DFT results

N2H4/m-ZrO2(-111) adsorption system, fluorinated surface with 18.0 fluorine atoms/nm², coverage 0.75 per nm², intact by r2SCAN+rVV10 (remark: the surface is metastable, as it has a lower form; a bond of the surface opens) => shortest bond from adsorbate N to surface Zr 2.38 Å, shortest hydrogen bond (N-H···F, from the adsorbate's H to the acceptor) 1.95 Å, largest change in N-N bond length on adsorption 0.016 Å, largest change in N-H bond length on adsorption 0.008 Å